DFT results

cubic CSi (F-43m, no. 216), Ti substituting for Si at the Si core of a 90° Shockley partial, Burgers vector 1/6⟨112⟩, line along ⟨110⟩, glide plane (111), core structure: glide set, with the double-period reconstruction, one defect per 12.3 Å of line
functional: r2SCAN
shortest interatomic distance from Ti in the bulk crystal (charge state 0): 2.00 Å
Löwdin atomic charge on Ti in the bulk (q = 0): 1.16 e
defect-induced volume change upon relaxation in the bulk, charge 0: 5.3 Å3